First-principles data

| formula | system | theory | remark | result |
|---|---|---|---|---|
| the reaction Ni(CH3NC(CH3)NCH2)* → Ni* + CH3NC(CH3)NCH2* on Al/Ni-terminated NiAl(110) | - | rev-vdW-DF2 | this method missed its lab check | forward activation barrier from the adsorbed reactant 0.52 eV |
| the reaction CH2NCH* → CHNCH* + H* on Al/Ir-terminated IrAl(110) | - | rev-vdW-DF2 | this method missed its lab check | forward activation barrier from the adsorbed reactant 0.54 eV |
| CH3CHCH2* dissociation to CH3CHCH* + H* at the (321) surface of molybdenum | - | rev-vdW-DF2 | this method missed its lab check | forward activation barrier from the adsorbed reactant 0.69 eV; TS energy vs. gas-phase reactant -1.08 eV |
| Al(CH3)Br* dissociation to Al(CH3)* + Br* at the (110) surface of tungsten | - | optB88-vdW//rev-vdW-DF2 | the same calculation in rev-vdW-DF2 missed its lab check; a bond is so stretched that an adsorbate may be little more than its pieces | forward activation barrier from the adsorbed reactant 0.01 eV |
| CH3C(CH)C(CH2)(CH3)O* dissociation to CH3C(C)C(CH2)(CH3)O* + H* at the (0001) surface of ruthenium | - | rev-vdW-DF2 | this method missed its lab check | forward activation barrier from the adsorbed reactant 0.10 eV |
| CH2NH* → CH2* + NH* on Si-terminated IrSi(011) (b < a < c) | - | r2SCAN+rVV10//rev-vdW-DF2 | the same calculation in rev-vdW-DF2 missed its lab check | forward activation barrier from the adsorbed reactant 1.66 eV; TS energy vs. gas-phase reactant -0.31 eV |
| hydrogen loss from adsorbed CH3CH2CH3 (CH3CH2CH3* → CH3CH2CH2* + H*) on the Ni/Si-terminated NiSi(010) slab with bulk axes b < a < c | - | r2SCAN+rVV10//rev-vdW-DF2 | the same calculation in rev-vdW-DF2 missed its lab check | forward activation barrier from the adsorbed reactant 1.29 eV; TS energy vs. gas-phase reactant 0.93 eV |
| reaction Ir(cyclo[CCH2CH2CHCHCH2CH2CH])* → Ir* + cyclo[CCH2CH2CHCHCH2CH2CH]* on Ir(111) precovered with 3.9 O per nm² | 1.03 nm² cell | optB88-vdW//rev-vdW-DF2 | the same calculation in rev-vdW-DF2 missed its lab check on clean surfaces' barriers; the saddle has no imaginary mode on a rigid slab; the layer rearranges into a higher form than its reference, and a lower one may exist; the barrier may be too low, as DFT didn't follow the whole path; DFT didn't follow the whole path | forward activation barrier from the adsorbed reactant 1.93 eV; transition-state energy relative to the separately adsorbed products 1.29 eV; change in transition-state energy from the clean surface, with both energies relative to the gas 0.45 eV |
| elementary step SiF2N(CH3)2* + * → N(CH3)2* + SiF2* on Si-terminated NbSi2(10-12) | - | r2SCAN+rVV10//rev-vdW-DF2 | the same calculation in rev-vdW-DF2 missed its lab check | forward activation barrier from the adsorbed reactant 1.08 eV |
| CH2NC* dissociation to CHNC* + H* at the (111) surface of rhodium | - | RPBE//rev-vdW-DF2 | - | forward activation barrier from the adsorbed reactant 1.08 eV |
| CHNH* → CNH* + H* on Co/Si-terminated CoSi2(110) | - | RPBE//rev-vdW-DF2 | - | forward activation barrier from the adsorbed reactant 1.56 eV |
| O loss from MoO2I2* to give MoOI2* and O* on the Si-terminated (10-11) facet of hexagonal-phase MoSi2 | - | RPBE//rev-vdW-DF2 | it probably has a faster way to split | forward activation barrier from the adsorbed reactant 0.59 eV; TS energy vs. gas-phase reactant -1.10 eV |
| splitting of an adsorbed N2H4 molecule into 2 NH2 adspecies on Ni(111) | - | RPBE//rev-vdW-DF2 | - | forward activation barrier from the adsorbed reactant 0.51 eV; TS energy vs. gas-phase reactant 0.11 eV |
| SiClCH3* dissociation to SiCH3* + Cl* at the (111) surface of copper | - | RPBE//rev-vdW-DF2 | - | forward activation barrier from the adsorbed reactant 0.43 eV |
| CH3CHC* → CH3CC* + H* on Al/Co-terminated CoAl(110) | - | optB88-vdW//rev-vdW-DF2 | the same calculation in rev-vdW-DF2 missed its lab check | forward activation barrier from the adsorbed reactant 0.80 eV |
| CH2NH(ads) → CH2(ads) + NH(ads) on Pt(111) | - | rev-vdW-DF2 | this method missed its lab check | forward activation barrier from the adsorbed reactant 1.79 eV; TS energy vs. gas-phase reactant 0.23 eV |
| SiClF(ads) → SiCl(ads) + F(ads) on Si-terminated PtSi(011) (axes b < a < c) | - | RPBE//rev-vdW-DF2 | - | forward activation barrier from the adsorbed reactant 0.76 eV |
| elementary step Ta(CH3)2Cl* + * → Ta(CH3)Cl* + CH3* on Si-terminated TaSi2(10-12) | - | r2SCAN+rVV10//rev-vdW-DF2 | the same calculation in rev-vdW-DF2 missed its lab check; the surface itself rearranges | forward activation barrier from the adsorbed reactant 0.79 eV |
| reaction Cu(P(CH3)3)(acac)* → Cu(acac)* + P(CH3)3* on Al-terminated θ-CuAl2(001) | acac: acetylacetonate | optB88-vdW//rev-vdW-DF2 | the same calculation in rev-vdW-DF2 missed its lab check; a bond is so stretched that an adsorbate may be little more than its pieces; the barrier may be far too high, as the path may not begin at the reactant's lowest pose | forward activation barrier from the adsorbed reactant 0.61 eV |
| H atom transfer from adsorbed CH2CCH to the Al-terminated RuAl(100) surface, leaving CHCCH* | - | RPBE//rev-vdW-DF2 | - | forward activation barrier from the adsorbed reactant 1.52 eV |
| elementary step Al(CH3)3* + * → Al(CH3)2* + CH3* on Al-terminated Al3Ta(110) | - | optB88-vdW//rev-vdW-DF2 | the same calculation in rev-vdW-DF2 missed its lab check; the saddle is mainly another motion than the bond's breaking | forward activation barrier from the adsorbed reactant 0.29 eV; TS energy vs. gas-phase reactant -0.83 eV |
| elementary step SiBr2* → SiBr* + Br* over the silicon-terminated (021) facet of C49-phase TiSi2 (axis convention a < c < b) | - | rev-vdW-DF2 | this method missed its lab check; the surface itself rearranges | forward activation barrier from the adsorbed reactant 0.23 eV; TS energy vs. gas-phase reactant -1.94 eV |
| the reaction CH3CCHCCH3* → CH3CCHCCH2* + H* on Co/Si-terminated CoSi(100) | - | optB88-vdW//rev-vdW-DF2 | the same calculation in rev-vdW-DF2 missed its lab check | forward activation barrier from the adsorbed reactant 0.38 eV |
| elementary step SiHI2* → SiI2* + H* on the Ni-terminated (100) surface of δ-Ni2Si (axes b < a < c) | - | r2SCAN+rVV10//rev-vdW-DF2 | the same calculation in rev-vdW-DF2 missed its lab check | forward activation barrier from the adsorbed reactant 0.54 eV |
| bond cleavage in CH3NH2* yielding CH2NH2* and H* on the Mo/N-terminated (001) facet of β-phase Mo2N | - | optB88-vdW//rev-vdW-DF2 | the same calculation in rev-vdW-DF2 missed its lab check | forward activation barrier from the adsorbed reactant 0.91 eV; TS energy vs. gas-phase reactant -0.60 eV |
| reaction dmap* → CH3N(CH3)CHCH(CH3)O* + H* on Si-terminated NiSi2(111) | dmap: 1-dimethylamino-2-propoxide | rev-vdW-DF2 | this method missed its lab check; the barrier may be too low, as DFT didn't follow the whole path | forward activation barrier from the adsorbed reactant 1.40 eV |
| the reaction CH2NH* → CH2N* + H* on Al-terminated γ-TiAl(110) | - | RPBE//rev-vdW-DF2 | - | forward activation barrier from the adsorbed reactant 0.48 eV; TS energy vs. gas-phase reactant -0.23 eV |
| the reaction SiH3CH3* → CH3* + SiH3* on Si/Ti-terminated Ti5Si3(0001) | - | optB88-vdW//rev-vdW-DF2 | the same calculation in rev-vdW-DF2 missed its lab check; the program warned about an electronic state; it probably has a faster way to split | forward activation barrier from the adsorbed reactant 1.12 eV; TS energy vs. gas-phase reactant -1.25 eV |
| SiHCH3(ads) → CH3(ads) + SiH(ads) on ZrSi2(021) (Si termination, axis order c < a < b) | - | r2SCAN+rVV10//rev-vdW-DF2 | the same calculation in rev-vdW-DF2 missed its lab check | forward activation barrier from the adsorbed reactant 1.55 eV |
| NH2* → NH* + H* on Al/Sc-terminated Al3Sc(111) | - | rev-vdW-DF2 | this method missed its lab check | forward activation barrier from the adsorbed reactant 0.96 eV |
| H atom transfer from adsorbed CHNH2 to the Al-terminated Al3Ti(110) surface, leaving CNH2* | - | r2SCAN+rVV10//rev-vdW-DF2 | the same calculation in rev-vdW-DF2 missed its lab check | forward activation barrier from the adsorbed reactant 0.64 eV |